Simulation summary

BEEF-vdW gives the (010) surface of Ni3Sb2As2 [P21/c] (6.4 Å film) (remark: doubtful: it includes the strain energy of another functional's geometry) a γ$_{surf}$ of 0.9 J/m^2.
DFT-r2SCAN gives the (11$\bar{2}$0) surface of BaSrPdGa [R3m, rhombohedral] (6.7 Å film) a γ$_{surf}$ of 0.6 J/m^2.
DFT-PBEsol predicts that the (11$\bar{2}$0) surface of CaAu$_2$Al [R$\bar{3}$m, rhombohedral] (8.9 Å film) has a γ$_{surf}$ of 1.1 J/m^2.
DFT-PBEsol gives the (100) surface of Sc$_5$SbSe$_5$ [C2/m, monoclinic] (17.3 Å film) a γ$_{surf}$ of 1.4 J/m^2.